1. Ni2BaGe in R-3m: r2SCAN electron occupation of the 4p subshell per germanium atom 3.6, centroid of the occupied Ge 4p PDOS (E_F = 0) -3.30 eV
2. C12H20N6O8S2Zn in C2/m: r2SCAN+rVV10 electron occupation of the 2p subshell per nitrogen atom 2.8, occupied N 2p band center relative to the valence band maximum -5.41 eV, electron occupation of the 1s subshell per hydrogen atom 0.5, occupied H 1s band center relative to the valence band maximum -6.54 eV, electron occupation of the 3p subshell per sulfur atom 4.3, occupied S 3p band center relative to the valence band maximum -1.57 eV
3. Cu3Pt5 in P1: r2SCAN electron occupation of the 5d subshell per platinum atom 9.0, centroid of the occupied Pt 5d PDOS (E_F = 0) -3.38 eV, electron occupation of the 3d subshell per copper atom 9.7, centroid of the occupied Cu 3d PDOS (E_F = 0) -2.36 eV
4. La8Ge3AsTe4 in R-3m: r2SCAN+rVV10 electron occupation of the 5d subshell per lanthanum atom 2.0, electron occupation of the 4f subshell per lanthanum atom 0.1, centroid of the occupied La 4f PDOS (E_F = 0) -1.75 eV, electron occupation of the 4s subshell per germanium atom 1.4, centroid of the occupied Ge 4s PDOS (E_F = 0) -7.48 eV, electron occupation of the 4p subshell per germanium atom 3.1
5. MnPS3 in P21/c: r2SCAN electron occupation of the 3d subshell per manganese atom 5.3, occupied Mn 3d band center relative to the valence band maximum -2.61 eV, electron occupation of the 3p subshell per phosphorus atom 2.9, electron occupation of the 3p subshell per sulfur atom 4.7, occupied S 3p band center relative to the valence band maximum -3.01 eV
6. SnCu2Y2 in Immm: r2SCAN electron occupation of the 5p subshell per tin atom 3.4, centroid of the occupied Sn 5p PDOS (E_F = 0) -2.77 eV
7. TaEuK5P4 in Cc: r2SCAN+rVV10 electron occupation of the 3p subshell per phosphorus atom 4.3, occupied P 3p band center relative to the valence band maximum -2.31 eV
8. Ba2ICl3 in P-4m2: r2SCAN+rVV10 electron occupation of the 5p subshell per barium atom 6.0, occupied Ba 5p band center relative to the valence band maximum -11.54 eV, electron occupation of the 5p subshell per iodine atom 5.7, occupied I 5p band center relative to the valence band maximum -0.93 eV, electron occupation of the 3p subshell per chlorine atom 5.8, occupied Cl 3p band center relative to the valence band maximum -1.93 eV
9. YV6Sn6 in P6/mmm: r2SCAN electron occupation of the 5p subshell per tin atom 2.9, centroid of the occupied Sn 5p PDOS (E_F = 0) -2.97 eV
10. Bi3Al2Rb3 in Cmcm: r2SCAN+rVV10 electron occupation of the 4p subshell per rubidium atom 6.0, occupied Rb 4p band center relative to the valence band maximum -12.28 eV, electron occupation of the 3p subshell per aluminum atom 1.9, electron occupation of the 6s subshell per bismuth atom 1.7, occupied Bi 6s band center relative to the valence band maximum -10.46 eV, electron occupation of the 6p subshell per bismuth atom 4.0
11. Sr3TeO4Br2 in Amm2: r2SCAN electron occupation of the 2p subshell per oxygen atom 5.2, occupied O 2p band center relative to the valence band maximum -1.86 eV
12. Au2Cs4HBr in P2/m: r2SCAN+rVV10 electron occupation of the 5p subshell per cesium atom 6.0, occupied Cs 5p band center relative to the valence band maximum -8.25 eV, electron occupation of the 5d subshell per gold atom 10, occupied Au 5d band center relative to the valence band maximum -1.96 eV, electron occupation of the 1s subshell per hydrogen atom 1.6, occupied H 1s band center relative to the valence band maximum -0.22 eV